Compound	Space group	Case	Method	Average outward displacement of the defect's nearest neighbors [Å]	max. displacement of host atoms [Å]
FePtSi4	R-3m	neutral Si vacancy (3-fold site), 24-atom cell	GGA-PBEsol	-0.035	0.120
Mg2Zn4Se3Te3	P3m1	neutral Se vacancy (site 2 of 3), 36-atom cell	GGA-PBEsol	0.058	0.905
TiTaSiGe	Pmm2	Ti_Ta (q = 0) center, 32-atom supercell	GGA-PBEsol	-0.017	0.078
FeCo2Ni	P3m1	v_Co (q = 0) center (next to 9 Co and 3 Fe), 36-atom supercell	r²SCAN	-0.027	0.053
CdMgTe2	P3m1	neutral Mg vacancy, 36-atom cell	GGA-PBEsol	-0.250	0.296
Cd3Zn3S4Se2	P3m1	neutral S-on-Se antisite (next to 1 Cd and 3 Zn), 36-atom cell	GGA-PBE	-0.089	0.099
Zr2TaC3	P-3m1	neutral Zr vacancy, 24-atom cell	r²SCAN	0.080	0.088
ordered Zr0.5Ti0.5S2	P-3m1	Zr_Ti (q = 0) center, 24-atom supercell	PBE+D3(BJ)	0.093	0.093
Hf2ZrTiN4	P2/m	v_Ti (q = 0) center, 32-atom supercell	GGA-PBEsol	0.099	0.121
Ge2Si5	P1	v_Si (q = 0) center (site 4 of 10), 28-atom supercell	GGA-PBEsol	-0.306	0.429
Pt2AgZn	Pmmm	v_Zn (q = 0) center, +1% biaxial strain in the (100) plane ({100} in the parent tetragonal cell), 32-atom supercell	GGA-PBEsol	-0.033	0.112
Ge3Si11	R3m	v_Ge (q = 0) center (next to 4 Ge), 42-atom supercell	GGA-PBEsol	-0.406	0.485
MgZnO2	P3m1	neutral Mg vacancy, under -1% of biaxial strain in the (0001) plane, 36-atom cell	GGA-PBE	0.225	0.261
HfTiSi3Ge	Cm	v_Ge (q = 0) center (next to 4 Hf, 2 Si and 2 Ti), 24-atom supercell	r²SCAN	-0.099	0.402
TiSiO4	F-43m	v_Si (q = 0) center, 24-atom supercell	GGA-PBE	-0.028	0.028
GeSSe	P3m1	neutral Se vacancy (site 1 of 2), 24-atom cell	PBE+D3(BJ)	0.085	0.086